LuAl3N4 in P3m1
functional: PBEsol
lowest zone-centre optic mode frequency (negative when imaginary): 77.35 cm⁻¹
average electronic part of the relative permittivity: 5.521
mean long-wavelength refractive index: 2.350
birefringence n∥ − n⊥ relative to the optic axis: -0.067

Ag4SrP2 in R-3m
functional: PBEsol
calculated band-gap energy: 0.00 eV

CuCdAlO3 in P3m1
functional: r2SCAN
mass density: 6.570 g/cm3
average nearest-neighbor distance: 2.052 Å
lattice parameter a: 2.952 Å
cell parameter along the c axis: 8.405 Å
mean Al-site bond distance (CN = 6): 1.957 Å

hcp yttrium
functional: PBEsol
lattice parameter a: 3.593 Å
cell parameter along the c axis: 5.592 Å
mass density: 4.722 g/cm3
average nearest-neighbor distance: 3.482 Å
shortest center-to-vertex distance in the Y coordination polyhedron: 3.482 Å
maximum first-shell bond length around yttrium: 3.593 Å
experiment: a = 3.64, c = 5.744 Å (hcp), density 4469 kg/m³ (293 K)

Mo3WS8, sheet, +3.2% biaxial strain in its plane
functional: GFN1-xTB (tight binding)
strain energy: 21.40 meV atom⁻¹
mean in-plane 2D stress (positive = tensile): 3.290 N/m

Sn2GeTe6, sheet
functional: PBEsol
N(E) within ~0.2 eV of EF: 0.700 states/eV per atom

Eu4CoIn in F-43m
functional: PBE+U
lattice parameter a: 14.57 Å

MnBiSbTe4, freestanding sheet, +1.2% biaxial strain in its plane
functional: PBE
IP: 4.66 eV

In3Ga3As5Sb in Cm
functional: PET-MAD-S 1.6 (machine-learned potential)
B0: 56 GPa

Sr2HfSnO6 in P4/mmm
functional: PBE0@PBE
calculated band-gap energy: 5.17 eV

Sn2Si3Ge5 in Cm
functional: PET-OMAD-S (machine-learned potential)
polycrystalline shear modulus in the Voigt-Reuss-Hill approximation: 33.63 GPa
aggregate Young's modulus Y (VRH): 85.74 GPa
Hill-averaged Poisson ratio: 0.275
hardness (Vickers, empirical estimate): 5.077 GPa
longitudinal sound speed in the polycrystalline material: 4.768 km s⁻¹
polycrystalline transverse sound velocity: 2.656 km s⁻¹

B2 HfRu in Pm-3m, -2% biaxial strain in the (110) plane
functional: PBEsol
lowest zone-centre optic mode frequency (negative when imaginary): 170.1 cm⁻¹